## (0 1 0) AuAl surface (Pnma), film thickness 5.3 Å
PET-OMAD-S (machine-learned potential) results
specific surface energy: 1.21 J/m2

## Nb$_{3}$Rh (Fm-3m)
HSE06 hybrid DFT results
remark: doubtful: it includes the strain energy of another functional's geometry
formation energy: -0.29 eV atom⁻¹

## Sc4Pd2Al (R-3m), (0001) surface, 22.0 Å film
DFT-LDA results
work function φ: 2.89 eV

## ScGeBiTe$_{4}$ (R3m), 2D sheet, 1-layer
rev-vdW-DF2 results
remark: doubtful
conduction band minimum below the vacuum level: 4.99 eV

## KAuBr3, (100) film, about 11 Å thick (on the ordered crystal's own axes)
HISS results
E$_{vac}$ − E$_{VBM}$: 6.15 eV

## YLuO3 (Cm), S substituting for O (site 7 of 9), 1 in 18
GGA-PBEsol results
energy of substitution: 4.56 eV

## Hf$_{2}$Zn$_{2}$Ga (Cmmm)
r²SCAN+SOC results
formation energy: -0.34 eV atom⁻¹

## MgNiO3 (R-3), (0001) surface, 4.5 Å film
HSE06 hybrid DFT results
E$_{vac}$ − E$_{VBM}$: 5.65 eV